Crystal  Symmetry  System  Method  Remark  CBM depth below vacuum [eV]  experimental value
defect wurtzite HC2N3 (1 1 0)  -  11.6 Å thick layer  PBEsol  -  3.60  -
disodium peroxide (0 1 0)  Immm  9.7 Å thick layer  HSE06  -  1.69  -
MnSn2O2Cl2  C2/m  two-dimensional crystal, 1-layer  HSE06  not the ground state  3.13  -
Zr2N2O (0 1 0)  C2/m  8.5 Å thick layer  PBEsol  -  3.32  -
HgZn2SSe2  I-4m2  (100) surface, 8.0 Å film  N12-SX  -  3.79  -
WSTe  Pmma  sheet, 3 layers  rVV10  -  4.05  -
BaCeN2 (11-20)  P63/mmc  9.1 Å thick layer  r²SCAN  -  1.09  -
zinc telluride (11-20)  P6422  11.4 Å thick layer  HSE06  -  4.09  ZnTe (F-43m): electron affinity 3.5 eV (approximate value)
MgCd2O3 (0 1 0)  Cc  5.2 Å thick layer  HSE06  -  3.66  -
Cd6SSe5 (1 0 0)  Cmmm  8.4 Å thick layer  HSE06  doubtful  5.19  -
Rb2NiS2  Immm  (010) surface, 10.7 Å film  r²SCAN  -  3.46  -
WMoS2Se2  P2/m  two-dimensional crystal, 1-layer  MS1  doubtful  4.24  -